{"compound": "TiP-type HfP", "space_group": "P63/mmc", "system": "Se substituting for P (site 2 of 2), 1 in 16", "method": "r2SCAN", "substitution energy [eV]": 0.98}
{"compound": "orthorhombic platinum silicide", "system": "substitutional Zn impurity at the Pt site, 1-in-16 replacement", "method": "PBE", "substitution energy [eV]": 2.21}
{"compound": "calcium selenate", "space_group": "I4_1/a", "system": "substitutional F impurity at the O site, 1-in-16 replacement", "method": "r2SCAN", "substitution energy [eV]": -0.66}
{"compound": "Sn2Ge3Si3", "space_group": "P3m1", "system": "substitutional Mn impurity at the Si site (site 3 of 3), 1-in-12 replacement", "method": "PBE", "remark": "doubtful: it includes the strain energy of another functional's geometry", "substitution energy [eV]": 1.26}
{"compound": "lithium oxide", "space_group": "R-3m", "system": "substitutional Zn impurity at the Li site, +1.6% biaxial strain in the (111) plane, 1/16 doping", "method": "r2SCAN+D3(BJ)", "remark": "doubtful: it includes the strain energy of another functional's geometry", "substitution energy [eV]": 4.49}
{"compound": "Au2PbP2", "space_group": "Cmcm", "system": "Mg substituting for Au (2-fold site), 1 in 12", "method": "PET-OMat-S (machine-learned potential)", "substitution energy [eV]": 0.03}
{"compound": "GeSi3", "space_group": "Fmm2", "system": "substitutional As impurity at the Ge site, 1-in-8 replacement", "method": "PBE", "remark": "doubtful: it includes the strain energy of another functional's geometry", "substitution energy [eV]": 0.29}
{"compound": "hexagonal niobium diboride", "system": "substitutional Ti impurity at the Nb site, +1.2% biaxial strain in the (0001) plane, 1/8 doping", "method": "PBEsol", "substitution energy [eV]": -1.09}
{"compound": "stishovite (silica)", "system": "substitutional Nb impurity at the Si site, 1-in-8 replacement", "method": "PET-OMat-S (machine-learned potential)", "substitution energy [eV]": 2.90}
{"compound": "Ti2InN", "space_group": "P63/mmc", "system": "O substituting for N, 1 in 8", "method": "PBEsol", "substitution energy [eV]": -0.93}
{"compound": "Ge3Si", "space_group": "P3m1", "system": "substitutional Al impurity at the Si site (site 1 of 2), 1-in-8 replacement", "method": "rSCAN", "remark": "doubtful: it includes the strain energy of another functional's geometry", "substitution energy [eV]": 0.23}
{"compound": "molybdenum", "system": "Sn on a lattice site, 1-in-32 replacement", "method": "PBEsol", "substitution energy [eV]": 0.43}
{"compound": "TaSnS2Se2", "space_group": "Pm", "system": "Cl substituting for S (next to 2 Sn and 1 Ta), 1 in 8", "method": "r2SCAN+D3(BJ)", "remark": "doubtful: it includes the strain energy of another functional's geometry", "substitution energy [eV]": -0.79}
{"compound": "antiperovskite Y3TlC", "system": "substitutional Ge impurity at the Tl site, 1-in-8 replacement", "method": "LDA", "remark": "doubtful: it includes the strain energy of another functional's geometry", "substitution energy [eV]": -0.36}
{"compound": "Sr2AsF", "space_group": "P4/mmm", "system": "substitutional Te impurity at the As site, ε_biaxial = -3%, strain plane (001) in the ordered-cell basis, doping level 1/8", "method": "PBEsol", "substitution energy [eV]": -0.07}
{"compound": "LaAgHf2O6", "space_group": "Pmn2_1", "system": "substitutional Cl impurity at the O site (site 3 of 4), 1-in-24 replacement", "method": "MACE-MPA-0 (machine-learned potential)", "substitution energy [eV]": 2.78}
{"compound": "ullmannite-type PdSbS", "system": "substitutional Pb impurity at the Sb site, 1-in-8 replacement", "method": "PBEsol", "remark": "doubtful: it includes the strain energy of another functional's geometry", "substitution energy [eV]": 0.10}
{"compound": "TiPtSe4", "space_group": "P-3m1", "system": "substitutional Ta impurity at the Ti site, 1-in-4 replacement", "method": "r2SCAN+rVV10", "remark": "doubtful: it includes the strain energy of another functional's geometry", "substitution energy [eV]": 1.16}
{"compound": "ZrTiH2", "space_group": "Pmmm", "system": "substitutional Mn impurity at the Ti site, 1-in-8 replacement", "method": "PBE", "remark": "doubtful: it includes the strain energy of another functional's geometry", "substitution energy [eV]": 1.02}
{"compound": "rutile titanium dioxide", "space_group": "P4_2/mnm", "system": "substitutional Ga impurity at the Ti site, +1.2% biaxial strain in the (001) plane, 1/8 doping", "method": "LDA", "substitution energy [eV]": 5.77}
{"compound": "SrAl4", "space_group": "I4/mmm", "system": "Na substituting for Sr, 1 in 5", "method": "PBEsol", "substitution energy [eV]": 1.49}
{"compound": "Ga3Al2As5", "space_group": "R3m", "system": "Sb substituting for As (site 1 of 5), 1 in 20", "method": "PET-MAD-S 1.6 (machine-learned potential)", "substitution energy [eV]": 0.70}
{"compound": "LaY2N3", "space_group": "P-3m1", "system": "substitutional C impurity at the N site (next to 3 La and 3 Y), 1-in-12 replacement", "method": "PBEsol", "substitution energy [eV]": 4.10}
{"compound": "Ga3AlN2P2", "space_group": "Cm", "system": "O substituting for N (next to 4 Ga), 1 in 8", "method": "MACE-MPA-0 (machine-learned potential)", "substitution energy [eV]": -2.49}
{"compound": "GaAl5As6", "space_group": "Pmm2", "system": "substitutional Se impurity at the As site (site 3 of 4), 1-in-24 replacement", "method": "PBE", "remark": "doubtful: it includes the strain energy of another functional's geometry", "substitution energy [eV]": 0.37}
{"compound": "Ta2Si", "space_group": "I4/mcm", "system": "Ge substituting for Si, 1 in 8", "method": "SevenNet-0 (machine-learned potential)", "substitution energy [eV]": 0.76}
{"compound": "Li2PbGeSe4", "space_group": "I-4", "system": "substitutional Sn impurity at the Pb site, 1-in-4 replacement", "method": "PBE+D3(BJ)", "remark": "doubtful: it includes the strain energy of another functional's geometry", "substitution energy [eV]": 0.32}
{"compound": "PbSe", "space_group": "Cmcm", "system": "Sb substituting for Se, 1 in 12", "method": "rev-vdW-DF2", "substitution energy [eV]": 1.90}
{"compound": "Fe2CoNi2", "space_group": "I4/mmm", "system": "Al substituting for Ni, 1 in 10", "method": "r2SCAN", "remark": "doubtful: it includes the strain energy of another functional's geometry", "substitution energy [eV]": -0.99}
{"compound": "chalcopyrite silver gallium telluride", "system": "substitutional Zn impurity at the Ag site, 1-in-8 replacement", "method": "MACE-MPA-0+D3(BJ) (machine-learned potential)", "substitution energy [eV]": -0.20}
{"compound": "ScInO3", "space_group": "R3c", "system": "substitutional Zn impurity at the In site, 1-in-8 replacement", "method": "PET-OMat-S (machine-learned potential)", "substitution energy [eV]": 1.67}
{"compound": "InGaSSe", "space_group": "P3m1", "system": "substitutional Br impurity at the S site (next to 3 In), 1-in-8 replacement", "method": "MACE-MPA-0+D3(BJ) (machine-learned potential)", "substitution energy [eV]": -0.12}